DFT results

Within DFT-r2SCAN, ScZrZnGa (F-43m, no. 216) is found to have an optical dielectric constant (real part, 633 nm) of -2.0 and an imaginary part of the dielectric constant at a wavelength of 633 nm of 23.
Within DFT-r2SCAN, HfTi3CN3 (Pm-3m, no. 221) is found to have an optical dielectric constant (real part, 633 nm) of -4.0 and an imaginary part of the dielectric constant at a wavelength of 633 nm of 4.8.
Within DFT-r2SCAN, ordered Hf1.5Zr0.5Pd (P4mm, no. 99) is found to have an optical dielectric constant (real part, 633 nm) of -2.5 and an imaginary part of the dielectric constant at a wavelength of 633 nm of 31.
SrMg2Ag4 (I4/mmm) was studied in DFT-r2SCAN, where its optical dielectric constant (real part, 633 nm) equals -17 and its imaginary part of the dielectric constant at a wavelength of 633 nm equals 9.6.